Computed values

Compound  Space group  System  Functional  Remark  Boron-11 quadrupole coupling constant (QCC) [MHz]  net spin within the atom's Voronoi cell [electrons]
BN  F-43m, cubic  sulfur–vacancy defect pair (S_{N}–V_{B}), charge +1, spin 1/2, about Cs symmetry, nucleus: B with 3 N at 1.53 to 1.55 Å and 1 S at 1.89 Å, 3.08 Å from the atom with the most spin  r2SCAN on HSE06 geometries  may be spin-contaminated  1.05  -0.055